Computed values

Within r2SCAN meta-GGA, diffusion of interstitial magnesium in hexagonal TaN (P6̄m2, no. 187) is found to have a μ(Mg) in the lowest-energy state of 0 Bohr magnetons, a ground-state relaxation volume of 14.7 Å³, a shortest Mg–N interatomic distance in the most stable configuration of 1.84 Å and a shortest Mg–Ta interatomic distance in the most stable configuration of 2.37 Å.
Diffusion of interstitial magnesium in hexagonal Ti₃SiC₂ (P6₃/mmc, no. 194) was studied in r2SCAN meta-GGA, where its μ(Mg) in the lowest-energy state equals 0 Bohr magnetons, its ground-state relaxation volume equals 16.3 Å³, its shortest Mg–Ti interatomic distance in the most stable configuration equals 2.76 Å and its shortest Mg–Si interatomic distance in the most stable configuration equals 2.89 Å.